We ran r²SCAN+rVV10 on BiSn$_4$ in R-3m, rhombohedral and found that its theoretical band gap is 0.0 eV.

We ran r²SCAN+rVV10 on Mn4In4Se5S5 in Cm and found that its magnetic moment is 0.0 μB/atom.